DFT results

With transition-state theory on r2SCAN+rVV10, we obtain for the reaction Ru(dmbd)(CO)3 → Ru(dmbd)(CO)2* + CO (Ru(dmbd)(CO)3 = tricarbonyl(2,3-dimethylbutadiene)ruthenium) at a full inhibitor layer of butylphosphonic acid (bound by BuPO3H2 + OH* → PC4H10O3* + H2O; 3.4 per nm²) on non-crystalline SiO₂ with 4.1 surface OH groups per square nanometer (cell footprint 1.45 nm², gas pressure set to 10 Pa) (remark: not checked against measurements; from a constrained structure, not a true saddle; one patch of a glass that a learned potential made; the final products' energy is unknown; the slab has a lower form; with estimated vibrations) a base-10 logarithm of the per-site net rate in s⁻¹ at 150 °C, assuming no competing reactions of -54.2, a base-10 logarithm of the per-site net rate in s⁻¹ at 250 °C, assuming no competing reactions of -44.0 and a base-10 logarithm of the per-site net rate in s⁻¹ at 350 °C, assuming no competing reactions of -37.1.